| crystal | symmetry | system | functional | remark | result |
|---|---|---|---|---|---|
| gaseous GeF2Br | - | name: bromodifluorogermyl radical | binary-encounter-Bethe (BEB) theory on G0W0 levels//ωB97X-D3(BJ) | not checked against measurements | ionization rate constant K_iz for Maxwellian electrons at T_e = 2 eV 1.4e-16 m³/s; ionization rate constant K_iz for Maxwellian electrons at T_e = 3 eV 1.4e-15 m³/s; ionization rate constant K_iz for Maxwellian electrons at T_e = 5 eV 1e-14 m³/s; ionization rate constant K_iz for Maxwellian electrons at T_e = 10 eV 5.7e-14 m³/s |
| a-InGaZnO (In:Ga:Zn = 2:3:1) | - | O atom (bonded to 1 In and 2 Ga; 3.81 Å from the defect) at an O vacancy (charge 0; the missing O was bonded to 1 In and 2 Ga; nearest metals Ga at 1.6 Å, In at 1.7 Å, Ga at 2.2 Å, Zn at 2.9 Å and In at 3.1 Å) | LAK on r2SCAN geometries | such values missed their lab check; a learned potential made the glass | ¹⁷O quadrupole coupling C_Q (eQV_zz/h) 4.21 MHz |
| pseudomorphic Al0.25Ga0.75As/GaAs(001) | - | As atom (bonded to 1 Al at 2.43 Å and 3 Ga at 2.45 to 2.48 Å; 4.1 Å from the defect's centre; 4.9 Å into the Al0.25Ga0.75As from the interface) at Ga on As's site (charge -1; spin moment 1 μB; 4.9 Å into the Al0.25Ga0.75As from the interface) in a stack | r2SCAN ΔSCF on HSE06 geometries | atoms' shifts narrowly missed their lab check; one small model of the interface; the alloy is an ordered stand-in; the mean of any spin-split line; not converged with the cell's size; includes this model's interface dipole | ΔE_B(As 3d) with respect to the mean E_B inside the GaAs without the defect -0.41 eV |
| AlCo | Pm-3m | uniaxial tension along [100] superimposed on a constant hydrostatic pressure of 4 GPa, other stress components relaxed, stress and strain relative to the hydrostatic state | r2SCAN | run without spin, though a magnetic state lies lower at the highest stress | transverse strain ε_⊥ orthogonal to [010] and the load under an applied tensile strain of 15% -4.3 %; transverse strain ε_⊥ orthogonal to [010] and the load under an applied tensile strain of 17.5% -5.1 %; transverse strain ε_⊥ orthogonal to [010] and the load under an applied tensile strain of 20% -5.8 %; transverse strain ε_⊥ orthogonal to [010] and the load under an applied tensile strain of 22.5% -6.5 %; transverse strain ε_⊥ orthogonal to [010] and the load under an applied tensile strain of 25% -7.1 % |